crystal & space group & method & c$_v$ at 298 K [J g⁻¹ K⁻¹] \\
\hline
TlHoSe$_2$ & #166 & r2SCAN+rVV10 & 0.185 \\
BaSrAg2S2F2 & P4mm & r2SCAN meta-GGA & 0.347 \\
Cs$_4$CaMg$_3$F$_{12}$ & #166 & r2SCAN meta-GGA & 0.504 \\
baddeleyite-type titania & - & r2SCAN meta-GGA & 0.668 \\
CaAg$_2$P$_4$O$_{12}$ & #125 & r2SCAN meta-GGA & 0.553 \\
LiNO2·H2O & P21/c & r2SCAN+rVV10 & 1.39 \\
As$_2$Se$_2$S & #12 & r2SCAN+rVV10 & 0.348 \\
Ba$_4$Nb$_2$WO$_{12}$ & #160 & r2SCAN meta-GGA & 0.343 \\
Ga4SbAs3 & P-43m & r2SCAN+rVV10 & 0.298 \\
BaCrSe$_2$F & #11 & r2SCAN meta-GGA & 0.317 \\
LiCrSnS$_4$ & #74 & r2SCAN meta-GGA & 0.501 \\
KSr(BH$_4$)$_3$ & #33 & r2SCAN meta-GGA & 1.11 \\
Rb$_2$TeSe$_2$ & #36 & r2SCAN+rVV10 & 0.268 \\
lithium chloride & #186 & r2SCAN meta-GGA & 1.04 \\
C$_3$H$_4$LiN$_7$O & #2 & r2SCAN+rVV10 & 1.04 \\
praseodymium oxyselenide & #164 & r2SCAN meta-GGA & 0.280 \\
PdAu2F8 & P21/c & r2SCAN meta-GGA & 0.353 \\
ScPSe2S2 & P-1 & r2SCAN+rVV10 & 0.442 \\
AlBS3 & Cmc21 & r2SCAN+rVV10 & 0.724 \\
BaSrCa2Sb2O & I4mm & r2SCAN+rVV10 & 0.293 \\
CsSc$_5$S$_8$ & #12 & r2SCAN meta-GGA & 0.514 \\
Ba$_2$MgBi$_2$ & #36 & r2SCAN+rVV10 & 0.170 \\
ordered Mg$_{0.25}$Cd$_{0.75}$Te & #215 & r2SCAN+rVV10 & 0.221 \\
aurivilliusite (Hg$_2$OI) & - & r2SCAN+rVV10 & 0.169 \\